Calculated properties

crystal  case  method  minimum C-Mo distance [Å]  mean QTAIM charge of the C solute atoms [e]  mean atomic volume of the C solutes from Voronoi tessellation [Å³]
C at the asymmetric 61.9° grain boundary (1 -5 5)/(-7 -1 1) (Σ17) in bcc Mo  lowest configuration found in the search, areal density 2.82 solute atoms/nm²  r²SCAN  2.11  -1.54  10.6